First-principles data

Compound  Space group  Case  Functional  Remark  Result  measured
ordered In0.5Al0.5N  R-3m, No. 166  +1.2% biaxial strain parallel to (0001)  HSE06 hybrid DFT  -  calculated Eg^dir 3.373 eV  In0.5Al0.5N (alloy, wurtzite, P63mc): optical gap 2.56 eV (film, sputtered on sapphire, degenerate n-type 10^20-10^21 cm-3, Burstein-Moss shifted)
Be2SnGeAs4  I-4, No. 82  -  HSE06 hybrid DFT  -  calculated VBM–CBM gap 1.30 eV  -
CsNaGe2F6  Pm  -  GGA-PBEsol  doubtful  hole eff. mass (directional harmonic avg.) 1.973 m_e  -
SrPb2SnO  P4/mmm, No. 123  -  r2SCAN meta-GGA  -  lowest zone-centre optic mode frequency (negative when imaginary) -113.1 1/cm  -
Y2LaInO  P4/mmm, No. 123  -  GGA-PBEsol  -  basal-plane ρλ 16.18 10⁻¹⁶ Ω m²; bulk resistivity × MFP, c direction 15.40 10⁻¹⁶ Ω m²; Voigt-Reuss-Hill Poisson ratio ν_VRH 0.268; longitudinal wave speed cL in a polycrystal 4.647 km/s; S-wave velocity of the polycrystalline material 2.615 km/s; elastic Debye temperature θD 306.6 K  -
Ge3ScGaTe6  R3m, No. 160  -  r2SCAN+rVV10  -  ρ 5.949 g cm⁻³; average distance from each atom to its closest neighbor 2.805 Å; unit cell dimension a 4.068 Å; c 64.17 Å; average nearest-neighbor distance at the 6-coordinate Sc site 2.921 Å  -
Al4PAs2Sb  P-4m2, No. 115  -  r2SCAN meta-GGA  -  electron effective mass m* 0.31 m_e  -
Ba4Cu  Pm-3m, No. 221  -  GGA-PBEsol  -  density of electronic states g(E) within roughly 0.2 eV on either side of the Fermi level 1.181 states/eV per atom; arithmetic mean of the Voigt and Reuss shear moduli 7.58 GPa; modulus of elasticity (Hill average) 19.09 GPa; second-order elastic constant C11 23.20 GPa; second-order elastic constant C12 8.20 GPa; second-order elastic constant C44 7.63 GPa  -
CsKBi2O4  C2, No. 5  -  optB86b-vdW  doubtful: it includes the strain energy of another functional's geometry  ΔEf -1.51 eV/atom  -
NaHf2N3  P-3m1, No. 164  -  M06  -  calculated VBM–CBM gap 3.79 eV  -
BaPt3Ga2  P6/mmm  -  PET-OMat-S (machine-learned potential)  -  lowest zone-centre optic mode frequency (negative when imaginary) 52.95 1/cm  -
Ca2BeN2  I4/mmm, No. 139  -  r2SCAN meta-GGA  -  atomic volume 14.4 Å3/atom  -
Ti2Se3  R-3c, No. 167  +0.5% biaxial strain parallel to (0001)  BLYP  -  calculated VBM–CBM gap 0.00 eV  -
In2Al2As3P  R3m  -  MS1  -  ΔEf -0.41 eV/atom  -
Rb2HgF5  P4/mmm, No. 123  -  DFT-LDA  -  calculated VBM–CBM gap 0.00 eV  -
SrSnSb2O8  C2/m  -  QSGW  -  calculated Eg^dir 5.161 eV  -